1. TaNb3W4Mo4 (Cm), +1.5% uniaxial strain along [100]: PBE strain-induced change in total energy 3.002 meV per atom, uniaxial tensile stress (negative in compression) 3.644 GPa
2. GaAl3As3Sb (R3m): r2SCAN conduction-band effective mass 0.10 m_0